We ran B2GP-PLYP-D3(BJ)//ωB97X-D3(BJ) on the gas-phase ion-pair formation e⁻ + SiH3(NsBu2) → SiH3⁻ + NsBu2⁺ (rearranged) + e⁻ (remark: not checked against measurements) and found that its thermochemical threshold at 0 K is 6.94 eV.

We ran ωB97M-V//ωB97X-D3(BJ) on the gas-phase dissociation YH(OEt)2⁻ → YH(OEt) + OEt⁻ (remark: not checked against measurements) and found that its E_diss at 0 K is 3.81 eV.

We ran DFT-HSE06 on a threefold-coordinated Si atom with one dangling bond and three C neighbours, near the interface between SiO2 and the polar (0001) and (000-1) faces of 4H-SiC (model no. 3) (0.7 Å deep in 4H-SiC, interface 1, Si-face (0001) 4H-SiC/SiO2) (remark: one site in one model; this method failed its lab check) and found that its +1/0 trap level above the valence band edge of 4H-SiC is 1.54 eV and its 0/-1 trap level above the valence band edge of 4H-SiC is 2.84 eV.

We ran RPBE//r2SCAN+rVV10 on the reaction Ru(dmbd)(CO)3 → C9H9O3Ru* + H* (dissociative adsorption; dmbd = 2,3-dimethylbutadiene) on pristine Ru(0001) surface (cell cross-section 1.01 nm² parallel to the surface) (remark: not checked against measurements) and found that its E_ads of the unreacted molecule (negative = bound) is -0.71 eV.

We ran DFT (LDA) on wurtzite AlN co-doped with Mg (16.7% of cation sites) and Hf (16.7% of cation sites) ((0001) epitaxial film, -3% biaxial strain, alloy modeled by one Al32Mg8Hf8N48 SQS) (remark: the same calculation in r2SCAN+rVV10 missed its lab check) and found that its kt² is 8.5 %.

We ran rev-vdW-DF2//r2SCAN+rVV10 on the reaction PH2C(CH3)3(g) → PHC(CH3)3* + H* (dissociative adsorption) at neighbouring atoms of two dimers in one row (bare Si and bare Si) on clean Si(001)-(2×1) (cell cross-section 2.36 nm² parallel to the surface) (remark: not checked against measurements; the path was followed in a higher electronic state) and found that its energy of the product relative to the separated reactants is -1.93 eV.

When the Ru/a-Ta3SiN2/Ru junction with an approximately 10 Å film of melt-quenched Ta3SiN2 between hcp Ru(0001) slabs (lowest-energy structure of 3 small-cell samples, stack written from bottom to top, close-packed directions parallel) is calculated with PBEsol + Landauer transport (remark: the same calculation in r2SCAN missed its lab check on sharp joins of pure metals; a learned potential made the glass), the specific resistance is 3.20 fΩ m², the mean reflection coefficient for electrons is 84.3 % and the areal Landauer conductance is 0.2633 ×10¹⁵ S/m².

We ran RPBE//rev-vdW-DF2 on CF3CHO adsorbed on Rh(211) (remark: the same calculation in rev-vdW-DF2 missed its lab check) and found that its adsorption energy, with more negative values meaning stronger binding is -0.71 eV and its E_f (vs. H2O(g), CH4(g), HF(g), H2(g)) is 4.60 eV.

We ran r2SCAN-D4//ωB97X-D3(BJ) on the product complex of the gas-phase reaction NH3 + Si(OH)3(Si(OH)3) → SiH(OH)3 + Si(OH)3(NH2) (singlet; second reactant: a molecular model of an oxygen vacancy, which is an Si-Si bond; surface modeled: silica) (remark: not checked against measurements) and found that its 298 K enthalpy referenced to the isolated reactants is -140.1 kJ/mol.

We ran HSE06 on r2SCAN geometries on an In atom (bonded to 5 O and 1 H; to 6 O without the defect; 2.06 Å from the defect) at an O vacancy holding one H (charge +1; as H on metal; the missing O was bonded to 2 In, 1 Ga and 1 Zn; nearest metals Zn at 2.0 Å, In at 2.1 Å, Ga at 2.3 Å, In at 2.5 Å and Zn at 3.2 Å) in amorphous InGaZnO_x (In/Ga/Zn molar ratio 3/1/2) (remark: such values missed their lab check, which had only other elements; a learned potential made the glass) and found that its ¹¹⁵In quadrupole coupling C_Q (eQV_zz/h) is 308 MHz.

When the reaction O(surface) + Br2(g) → 2 Br(surface) + 1/2 O2(g) on initially bare wurtzite ZnO(10-10) after replacing 1.5 O per nm² by 2 Br apiece (simulation cell with a 1.34 nm² cross-section parallel to the surface) is calculated with RPBE//r2SCAN+rVV10 (remark: not checked against measurements), the integral reaction energy at this coverage, averaged from zero coverage is -0.64 eV.

When a Cl atom (bonded to 3 Pt of the surface) of the adsorbed product of the step MoO2Cl2 → MoO2Cl* + Cl* on bare Pt(111) surface (areal coverage of 0.94 per square nanometer) is calculated with r2SCAN on r2SCAN+rVV10 geometries (remark: the program warned about the relaxation's electronic state; the product may have lower forms), the ground-state Bader charge of Cl is -0.29 e, the atoms-in-molecules (AIM) charge on Cl with the core vacancy present and its charge counted is 0.04 e and the extra electrons in the adsorbate's Bader volumes with the core hole relative to the ground state (overestimate of charge transfer) is 0.70.

We ran transition-state theory on rev-vdW-DF2//r2SCAN+rVV10 on the reaction PH3(g) → PH2* + H* (dissociative adsorption) at the two atoms of one dimer (bare Si and bare Si) on clean Si(001)-2×1 with a single Sb atom at the nearest non-bonded equivalent surface site (cell cross-section 2.36 nm² parallel to the surface) (remark: r2SCAN+rVV10 missed its lab check on barriers) and found that its log10 of the reaction rate per free site in s⁻¹ from the gas at 1 Torr and 600 °C is 4.5, its log10 of the reaction rate per free site in s⁻¹ from the gas at 1 Torr and 800 °C is 4.1 and its log10 of the reaction rate per free site in s⁻¹ from the gas at 1 Torr and 1000 °C is 3.9.

We ran rev-vdW-DF2 on an adlayer of N(CH3)2 on Al/Ni-terminated NiAl(110) (0.94 nm² cell) (remark: not checked against measurements; a forced packing, past saturation; may be far too high, as forms that rebuild the surface were set aside) and found that its ΔEf per adsorbate at θ = 8.5 nm⁻² (ref. CH4(g), NH3(g), H2(g)) is 3.47 eV.

When AlClF2 surface species on an Al3Ta(110) slab with aluminum termination is calculated with r2SCAN+rVV10//rev-vdW-DF2 (remark: the same calculation in rev-vdW-DF2 missed its lab check), the adsorption energy, with more negative values meaning stronger binding is -2.70 eV and the formation energy relative to Al(s), HCl(g), HF(g) and H2(g) is -6.28 eV.

When the gas-phase oxidative addition Ir(acac)(CO)2 + N2H4 → Ir(acac)(NH2)2(CO)2 (acac: acetylacetonate) is calculated with transition-state theory with Eckart tunneling on ωB97M-V//ωB97X-D3(BJ) (remark: this method missed its lab check on rates; spin-contaminated; may be far slower at low pressure), the log10 of the high-pressure-limit rate constant (cm³ molecule⁻¹ s⁻¹) at 100 °C is -43.9, the log10 of the high-pressure-limit rate constant (cm³ molecule⁻¹ s⁻¹) at 200 °C is -37.6, the log10 of the high-pressure-limit rate constant (cm³ molecule⁻¹ s⁻¹) at 300 °C is -33.5 and the log10 of the high-pressure-limit rate constant (cm³ molecule⁻¹ s⁻¹) at 400 °C is -30.5.